beta-Ga2O3 (C2/m), Li on Ga's site next to a vacancy of O, on the Ga site with 4 O neighbours at a mean 1.84 Å and the O site with 3 Ga neighbours at a mean 1.91 Å, net spin 1 μB at charge +1 and 0 μB at charge 0
functional: HISS
remark: such values missed their lab check
vertical PL energy, conduction band electron captured by the defect at q = +1: 2.29 eV
E_abs for electron photoemission to the conduction band from q = 0 (vertical): 5.18 eV

hydrogen interstitial (H_i) in the vicinity of the monolayer WSe2/a-Al2O3 interface, 0.4 Å into the monolayer WSe2 from interface 2, bonded to 1 O at charge +1, bonded to 1 Al at charge -1
functional: HSE06+D3(BJ)
remark: one site in one model; a metastable level; its depth differs with its charge; this method missed its lab check; includes rebonding
vertical charge transition level (0 → -1, at the charge-0 geometry) above the valence band edge of monolayer WSe2: 1.39 eV
lattice relaxation energy following the vertical 0 → -1 transition: 0.96 eV
mass-weighted distortion ΔQ (0/-1): 4.7 amu^½ Å

formation of 2 O* from surface-bound O2 on the (0001) facet of Ru with CH3 already adsorbed at an areal density of 5.9 nm⁻², 1.02 nm² cell
functional: rev-vdW-DF2
breaking O–O bond length in the transition state: 1.59 Å
absolute value of the transition-state imaginary frequency, frozen slab: 468 cm^-1
net Bader charge of the adsorbate at the transition state: -0.98 e
ΔE_ZPE‡ for the forward reaction: -0.03 eV

a-In-Zn-O (cation ratio In:Zn = 1:5), Zn atom (bonded to 4 O at 1.84 to 2.07 Å), defect-free, quenched sample 3
functional: r2SCAN with semicore states
remark: such values missed their lab check; a learned potential made the glass
nuclear quadrupole coupling constant C_Q of ⁶⁷Zn: 32.8 MHz

zinc-blende SiGe (F-43m), interstitial vanadium (V, which isn't a vacancy), an ordered alloy, charge +2, spin 3/2, about Td symmetry, nucleus: Si with 4 Ge at 2.40 Å, 6.07 Å from the atom with the most spin, mean of 12 alike
functional: DFT-HSE06
remark: the isotropic part lacks core polarization
isotropic HFCC of ²⁹Si: -0.91 MHz
anisotropic ²⁹Si hyperfine constant b (A∥ = a + 2b): -0.17 MHz

ZrO2(-111) (monoclinic, hydroxylated, bridging OH at 4.5 nm⁻²), surface O atom (bonded to H and Zr, and to Si of the adsorbate; 0.4 Å above the adsorbate-free surface's top heavy atom) beside intact adsorbed SiF4, coverage 0.75 per nm²
functional: r2SCAN ΔSCF on r2SCAN+rVV10 geometries
remark: its lab check passed, but had no case like this; a bond of the surface opens
O 1s binding energy (referenced to the vacuum level of the adsorbate-free surface, calibrated to one measured line): 537.30 eV
binding energy offset of the oxygen 1s photoemission peak from the substrate's own peak: 2.64 eV
O 1s core-level shift excluding final-state screening, relative to the same line of the substrate: 0.99 eV
ΔBE_final(O 1s) vs. substrate peak: 1.65 eV

HfZrO4 (P-1), cobalt incorporated on the zirconium sublattice (Co_Zr), an ordered alloy
functional: DFT-HSE06
remark: this method missed its lab check on levels
PL band width W(300 K) for electron capture by the -1 state: 0.67 eV

Be/Ti co-doped rocksalt AlN with 12.5% Be and 12.5% Ti on the cation sites, stress-free, one quasi-random Al36Be6Ti6N48 cell
functional: DFT-PBEsol
remark: the same calculation in r2SCAN+rVV10 missed its lab check
energy relative to the wurtzite-type (B4) structure: 144.4 meV per formula unit

orthorhombic Ni2Si (Pnma), migration of the aluminum interstitial, axes b < a < c
functional: DFT-r2SCAN
remark: not checked against measurements
migration energy along [010]: 1.23 eV
Em in the (100) plane: 1.47 eV
barrier to long-range 3D migration: 1.66 eV
highest saddle-point energy along the Al diffusion path relative to bulk Al: 4.26 eV

the reaction Ir(cod)(Cp)* → Ir(cyclo[CCHCHCHCH])(cod)* + H* on Ir(211) precovered with 7.7 NH per nm², 1.82 nm² cell, cod: 1,5-cyclooctadiene
functional: harmonic transition-state theory on r2SCAN+rVV10//rev-vdW-DF2
remark: the same calculation in rev-vdW-DF2 missed its lab check on clean surfaces' barriers; any barrier to entering the layer is left out; may be too fast, as any rise to the separated fragments isn't counted
log10(sr) at 300 °C, with sr the reactive sticking coefficient without blocking by the layer: -0.6

cubic diamond (C), complex of a tin substitutional and an aluminum substitutional (Sn_C–Al_C), charge 0, spin 1/2, about Cs symmetry, nucleus: Al with 9 C at 1.76 to 2.25 Å and 1 Sn at 2.32 Å, part of the defect, 1.76 Å from the atom with the most spin
functional: r2SCAN on HSE06 geometries
remark: the isotropic part lacks core polarization
a_iso(²⁷Al): -46.3 MHz
axial part b of the aluminum-27 hyperfine interaction (A∥ = A_iso + 2b): 7.89 MHz

the reaction SiI3CH3* → CH3* + SiI3* on Si-terminated C49-TiSi2(021) (axes a < c < b)
functional: harmonic transition-state theory on RPBE//rev-vdW-DF2
remark: the surface itself rearranges; an adsorbate has partly split; a lower path, on which other bonds change too, may exist; only an estimate, as no saddle converged
300 °C reverse rate constant per site at unit coverages, log10(k/s⁻¹): 1.7

rhombohedral BaTiO3 (R3m), ruthenium incorporated on the barium sublattice (Ru_Ba)
functional: DFT-HSE06
remark: less sure for a partly filled d or f shell; the host's gap is unsure
E(2+/4+) - E_VBM: 1.63 eV
E_CBM - E(2+/4+): 2.53 eV
E(+/2+) - E_VBM: 1.92 eV
E_CBM - E(+/2+): 2.24 eV
E(0/+) - E_VBM: 2.67 eV
E_CBM - E(0/+): 1.49 eV

bare NiAl(110), C atom (bonded to H and 2 C, and to Ni of the surface) of adsorbed MgCp2 (with a ligand detached from its metal), coverage 1.08 per nm²
functional: r2SCAN ΔSCF on r2SCAN+rVV10 geometries
remark: not checked against measurements; partly dissociated, with a bond stretched by over 18%
core-level C 1s binding-energy shift (relative to C bonded to H, 2 C and Mg in gaseous MgCp2, after adding the adsorbate-free surface's work function): -1.13 eV
initial-state part of the C 1s shift (relative to C bonded to H, 2 C and Mg in gaseous MgCp2, after adding the adsorbate-free surface's work function): 1.45 eV
final-state (screening) part of the C 1s shift (relative to C bonded to H, 2 C and Mg in gaseous MgCp2, after adding the adsorbate-free surface's work function): -2.58 eV

monoclinic HfO2 (P21/c), interstitial Ag, charge 0, spin 1/2, about C1 symmetry, nucleus: O with 4 Hf at 2.06 to 2.38 Å and 1 Ag at 2.32 Å, 2.32 Å from the atom with the most spin
functional: DFT-HSE06
remark: this charge is never the stable one
isotropic hyperfine interaction with the oxygen-17 nucleus: -47.4 MHz
anisotropic ¹⁷O hyperfine coupling constant b (A∥ = a + 2b): -9.32 MHz
e²qQ/h for ¹⁷O: 1.04 MHz
asymmetry parameter of the electric-field-gradient (EFG) tensor: 0.53
spin-up minus spin-down electron count in the atom's Voronoi cell: 0.068 electrons
s contribution to the site's PAW-sphere spin magnetisation: 0.005 electrons

cubic W (Pm-3n), carbon interstitial (C_i), most stable site, C next to 5 W, C taken from diamond
functional: RPBE on rescaled r2SCAN geometries
remark: the same calculation in r2SCAN missed its lab check on heats of solution
solution energy E_sol excluding zero-point energy: 1.76 eV

a-Ga-Zn-O (cation ratio Ga:Zn = 1:5), O atom (bonded to 4 Zn; 3.57 Å from the defect) at an O vacancy (charge +2; the missing O was bonded to 2 Ga and 1 Zn; nearest metals Ga at 1.9 Å, Zn at 2.2 Å, Zn at 3.3 Å, Zn at 3.5 Å and Zn at 3.5 Å)
functional: DFT-r2SCAN
remark: such values missed their lab check; a learned potential made the glass; includes a lasting rearrangement of the glass
¹⁷O NMR quadrupolar coupling parameter C_Q: 5.04 MHz
EFG tensor asymmetry: 0.52

transition state of the gas-phase protolysis Sc(Me-amd)3 + N2H4 → Sc(Me-amd)2(NH2NH) + HMe-amd, singlet path; HMe-amd: N,N'-dimethylacetamidine, Me-amd: N,N'-dimethylacetamidinate
functional: ωB97X-D3(BJ)
absolute frequency of the imaginary mode: 1089 cm^-1
sum of Hirshfeld charges on the atoms of the first reactant: -0.11 e

dissociation of adsorbed CH3CHNHCH3 into adsorbed CH3CNHCH3 and H on the Co/Si-terminated CoSi2(110) surface
functional: rev-vdW-DF2
remark: this method missed its lab check
Ea from the adsorbed reactant: 1.11 eV

Al2O3(1-102) (α phase, hydroxylated, terminal OH: 4.1 nm⁻², bridging OH: 4.1 nm⁻²), surface O atom (bonded to H and Al, and to Si of the adsorbate; donating an H bond to Cl; 0.2 Å above the adsorbate-free surface's top heavy atom) beside reacted SiH2Cl2 (split into ClH2Si (on O) and Cl (on Al)), coverage 0.82 per nm²
functional: PBEsol ΔSCF on r2SCAN+rVV10 geometries
remark: its lab check passed, but had no case like this; other products may be lower
O 1s binding energy (referenced to the vacuum level of the adsorbate-free surface, calibrated to one measured line): 538.48 eV
binding energy offset of the oxygen 1s photoemission peak from the substrate's own peak: 2.62 eV

rutile GeO2, complex of gallium incorporated on the germanium sublattice and aluminum incorporated on the germanium sublattice (Ga_Ge–Al_Ge), charge -1, spin 1/2, about Cs symmetry, nucleus: Ge with 6 O at 1.83 to 1.95 Å, 1.95 Å from the atom with the most spin
functional: PBEsol on HSE06 geometries
remark: the isotropic part lacks core polarization
isotropic ⁷³Ge hyperfine constant: 7.73 MHz
anisotropic ⁷³Ge hyperfine coupling constant b (A∥ = a + 2b): 0.17 MHz

amorphous InGaZnO_x (In/Ga/Zn molar ratio 3/1/1), In atom (neighbours O at 2.07, 2.15, 2.21 and 2.34 Å; nearest metal In at 3.02 Å; 2.2 Å from the defect) with the most spin in its sphere at an O vacancy holding one H (charge 0; as H on metal; the missing O was bonded to 1 In and 3 Zn; nearest metals Zn at 2.0 Å, Zn at 2.0 Å, In at 2.2 Å, Zn at 2.8 Å and In at 3.0 Å)
functional: LAK on r2SCAN geometries
remark: not checked against measurements; a learned potential made the glass; it may ionize in a larger cell; the isotropic part lacks core polarization; this form is never the stable one in HSE06
¹¹⁵In Fermi contact hyperfine coupling: 2283 MHz
smallest-magnitude eigenvalue of the In-115 hyperfine matrix: 2220 MHz
intermediate-magnitude principal value of the ¹¹⁵In hyperfine tensor: 2227 MHz
principal hyperfine parameter Aii of ¹¹⁵In (largest in magnitude): 2401 MHz

B substituting for Si at the coincidence interface of tetragonal WSi2(110) with Ta-terminated WC-type TaN(0001), one solute atom per 0.71 nm², matched at 4:9 surface cells, rotated by 0.2°, TaN strained by 3.1% and 2.3%
functional: DFT-r2SCAN
remark: not checked against measurements; an idealized interface, with no sites tried inside the TaN; the host has moments that may be an artifact; the conductor would break within itself first
energy of segregation to the TaN free surface created by fracture, from a substitutional site in bulk WSi2 (negative if exothermic): -0.61 eV

4H-SiC, complex of vanadium incorporated on the silicon sublattice and magnesium incorporated on the silicon sublattice, 4H polytype, charge -2, spin 1/2, on the quasi-cubic site of Si and the quasi-cubic site of Si, about C1 symmetry, nucleus: V with 4 C at 1.85 to 2.01 Å, part of the defect and with the most spin
functional: DD-PBE0 on HSE06 geometries
remark: transition-metal guests' couplings missed their lab check; the orbital term is left out, and may be large
isotropic hyperfine constant a_iso of vanadium-51: -66.8 MHz
vanadium-51 axial hyperfine parameter b (with A∥ = a + 2b): -88.7 MHz

interstitial-type O defect near the interface of a monoclinic HfO2(001) layer on non-crystalline SiO2, 2.1 Å into the monoclinic HfO2 from interface 1, bonded to 1 O at charge +2, bonded to 1 Hf + 2 Si at charge -2, Fermi level at the VBM of monoclinic HfO2, against O2 molecules
functional: DFT-r2SCAN
remark: one site in one model; includes a wider rearrangement of the stack; the defect moves or rebonds away from this site; its depth differs with its charge; not checked against measurements
ΔEf, charge state +2: -1.32 eV

O diffusion along the coincidence-site-lattice interface between Mo(110) and Ru(0001), matched at 15:16 surface cells, rotated by 24.7°, Ru strained by 3% and 0.9%
functional: DFT-PBEsol
remark: the same calculation in r2SCAN missed its lab check; an idealized interface
segregation energy from the Mo lattice interior, most stable bulk site as reference (negative = stable segregation): -1.03 eV

cubic Al8SbAs7 (F-43m), iron incorporated on the aluminum sublattice (Fe_Al), an ordered alloy, on the 16e site with 3 As + 1 Sb neighbours at a mean 2.49 Å, in the growth that favours it most, with chemical potentials relative to the elements of -0.07 eV for Fe and -0.54 eV for Al
functional: r2SCAN with HSE06 band edges
remark: the defect may not keep this charge in a larger cell; not checked against measurements
charge-state +2 formation energy (EF at the VB maximum): 1.77 eV

amorphous Si3N4 with 4.3 F and 4.3 NH per nm², C atom (bonded to 3 H and Ga; one of 3 alike) of intact adsorbed GaMe3, coverage 0.86 per nm²
functional: PBEsol ΔSCF on r2SCAN+rVV10 geometries
remark: not checked against measurements; one small patch, and a learned potential made the glass; the surface is metastable, as it has a lower form
shift in carbon 1s binding energy from that of carbon bonded to 3 H and Ga in trimethylgallium vapour: -1.67 eV

tetragonal Ta4N5 (I4/m), B bound to the Ta vacancy
functional: PBEsol on rescaled r2SCAN geometries
remark: not checked against measurements
log10 of the vacancy concentration per host atom required to trap 50% of the B at 100 °C: -34.0
log10 of the vacancy concentration per host atom required to trap 50% of the B at 400 °C: -19.0
log10 of the vacancy concentration per host atom required to trap 50% of the B at 800 °C: -12.1

adsorbate-free Co(0001), C atom (in C2H6Ga; bonded to 3 H and Ga; one of 2 alike) of the adsorbed product of the step GaMe3 → GaMe2* + Me*, coverage 1.19 per nm²
functional: r2SCAN+rVV10
remark: the product may have lower forms
C-H bond distance: 1.09 Å
C-Ga bond distance: 1.98 Å
z − z(top heavy atom of the adsorbate-free surface): 3.2 Å

Mg3CdTe4 (P-43m), As on Mg's site, an ordered alloy
functional: G₀W₀@r2SCAN + r2SCAN+rVV10 relaxation energies
remark: spin-orbit coupling matters here, and is left out; the host's gap may be too narrow; not converged with the cell's size; not checked against measurements
E(0/+) - E_VBM: 2.04 eV
E(-/0) - E_VBM: 2.44 eV

lone Al adatom on biaxially stretched single-layer WS2 (1.5% tensile strain)
functional: HSE06//r2SCAN+rVV10
remark: the same calculation in r2SCAN+rVV10 missed its lab check on barriers; the program warned about an electronic state; may depend on the cell and k-mesh
lowest-barrier direction's hop activation energy: 0.263 eV